In2ZnMgAs2Se2 (Pm) by CAM-B3LYP (remark: doubtful: it includes the strain energy of another functional's geometry) → energy of mixing from ZnInAsSe and MgInAsSe in the R3m structure 2.361 meV/atom
HfZr2Se3Te3 (Cm), sheet, 1 layer by r2SCAN+D3(BJ) → calculated band gap 0.00 eV
AlNb7B6 (P-1), close pair by DFT-HSE06 → density of states within about 0.4 eV of the Fermi level 0.215 states/eV per atom
Mo2WTaS8 (Pm) by r2SCAN+D3(BJ)-ATM → density of states within about 0.4 eV of the Fermi level 0.228 states/eV per atom
HPN2 (100) surface (P212121), 9.3 Å film by DFT-r2SCAN → electron affinity 3.54 eV
xifengite (Fe5Si3), Sb_Fe (15-fold site), 1 in 20 by DFT (LDA) (remark: doubtful) → net spin moment of the cell 24.62 μB
Nb5WMn4 (P4/mmm), (110) surface, 8.7 Å film by DFT-r2SCAN (remark: doubtful: the cells may be in different spin or electronic states, so their differences needn't come from the stated change) → surface energy 2.27 J/m2
ordered TaSi1.5Ge0.5 (Amm2) by RPA@r2SCAN → energy of mixing from TaGe2 and TaSi2 in the I4/mmm structure 8.866 meV/atom